Calculated properties

compound  space group  system  method  remark  result
Cu  Fm-3m, cubic  Mg-Cl pair (Mg on Cu's site and Cl on Cu's site), cell with 108 lattice sites, actual separation 2.51 Å, nominal site separation 2.53 Å, 4 mutual host neighbours  RPBE on rescaled r2SCAN geometries  the same calculation in r2SCAN missed its lab check on indium's pairs in Cu and Ag  binding energy (positive if they attract) 0.223 eV
Al  Fm-3m  O-S pair (interstitial O and S off-centre on a vacant Al site), 108-site supercell, 3.01 Å apart, sharing 2 host neighbours, O beside 4 Al, S beside 5 Al  PBEsol on rescaled r2SCAN geometries  not checked against measurements; takes r2SCAN's k-mesh correction, which is too large for this functional; may include binding to the vacancy beside S  binding energy (positive if they attract) 0.266 eV
one Rh atom on a free-standing octahedral (1T) ZrS2 monolayer missing one S atom from its upper face  -  -  rev-vdW-DF2 on r2SCAN+rVV10 geometries  the same calculation in r2SCAN+rVV10 missed its lab check  binding energy (at its deepest site, against the free atom, positive if bound) 5.91 eV; energy relative to the free atom (at the transition state for passing through) -4.18 eV; energy relative to an adatom on the pristine sheet (at its deepest site) -0.96 eV; energy relative to an adatom on the pristine sheet (at the transition state for passing through) 0.77 eV